First-principles data

Hole carriers in Sr2SnTe3 (space group No. 71) was studied in HSE06 + SOC, where its 900 K Seebeck coefficient when doped to 1e+18 carriers per cubic centimeter equals 702 μV/K, its 900 K Seebeck coefficient when doped to 1e+19 carriers per cubic centimeter equals 504 μV/K, its 900 K Seebeck coefficient when doped to 1e+20 carriers per cubic centimeter equals 304 μV/K and its 900 K Seebeck coefficient when doped to 1e+21 carriers per cubic centimeter equals 99 μV/K. Within HSE06 + SOC, electron transport in Ca5MgSe6 (space group No. 12) is found to have a 900 K Seebeck coefficient when doped to 1e+18 carriers per cubic centimeter of -631 μV/K, a 900 K Seebeck coefficient when doped to 1e+19 carriers per cubic centimeter of -433 μV/K, a 900 K Seebeck coefficient when doped to 1e+20 carriers per cubic centimeter of -240 μV/K and a 900 K Seebeck coefficient when doped to 1e+21 carriers per cubic centimeter of -78 μV/K.